Computed values

According to PBEsol on HSE06 geometries, As at a substitutional site next to F in an interstitial position in diamond cubic elemental silicon (charge +1, spin 1/2, about Cs symmetry, nucleus: Si with 4 Si at 2.35 to 2.36 Å, 4.4 Å from the atom with the most spin) (remark: this charge is never the stable one; probably depends on the cell's size) has a ∫(ρ↑ − ρ↓) dV over the atom's Voronoi cell of 0.004 electrons.

At the DD-PBE0 on HSE06 geometries level, O on C's site next to interstitial H in 4H-SiC (space group P63mc) (4H polytype, charge 0, spin 1/2, on the quasi-cubic site of C, about C1 symmetry, nucleus: Si with 4 C at 1.88 to 1.89 Å, 3.05 Å from the atom with the most spin) (remark: this charge is never the stable one) shows a ∫(ρ↑ − ρ↓) dV over the atom's Voronoi cell of 0.012 electrons.

At the DD-PBE0 on HSE06 geometries level, B on Hf's site in monoclinic HfO2 (space group P21/c) (charge 0, spin 1/2, about C1 symmetry, nucleus: Hf with 7 O at 2.03 to 2.23 Å, 2.23 Å from the atom with the most spin) shows a ∫(ρ↑ − ρ↓) dV over the atom's Voronoi cell of -0.005 electrons.